## TiMnS4 [No. 10], two-dimensional structure, 1 layer
HSE06 results
electron affinity χ: 5.74 eV

## ordered InTe0.5Se0.5 [No. 8], two-dimensional structure, 1 layer
HSE06+D3 results
remark: doubtful
electron affinity χ: 3.55 eV

## SrNi2ZnF8 [No. 65], (100) face, 10.2 Å film
HSE06 results
electron affinity χ: 4.26 eV

## Ag3AsS4 [No. 121], (100) face, 8.4 Å film
optPBE-vdW results
electron affinity χ: 4.87 eV

## MoO2Cl2, N-on-O substitution (NO) (site 2 of 2) in a sheet, 1 in 8
HSEsol results
electron affinity χ: 7.33 eV

## Pb6S2SeTe3 [No. 12], (010) face, 13.2 Å film
r2SCAN+rVV10 results
electron affinity χ: 3.63 eV

## CdGaAsS [R3m], (11-20) surface, 8.1 Å film
LDA results
electron affinity χ: 4.24 eV

## Tl2O2ClBr [No. 25], two-dimensional structure, 3 layers
rVV10 results
remark: doubtful
electron affinity χ: 7.53 eV

## PbCd2SeTe2 [Cm], (010) surface, 9.0 Å film
HSE12s results
electron affinity χ: 3.37 eV

## In2GaP2As [Cm], (010) surface, 8.2 Å film
SCAN+rVV10 results
electron affinity χ: 3.87 eV

## imiterite (Ag2HgS2) [No. 14], (010) face, 15.7 Å film
HSE06 results
electron affinity χ: 4.44 eV

## Cs2Y2S3Te [P3m1], (11-20) surface, 8.3 Å film
HISS+SOC results
electron affinity χ: 1.37 eV